Calculations on Zr3Ta5N8 in No. 38 with rVV10 yield an electronic DOS in a window of about ±0.4 eV centered on the Fermi energy of 0.340 states/eV per atom. Calculations on Ta2SnSi3C6 in No. 1 (on the lattice of Ge2SnSi3C6) with optB88-vdW yield an electronic DOS in a window of about ±0.4 eV centered on the Fermi energy of 0.274 states/eV per atom.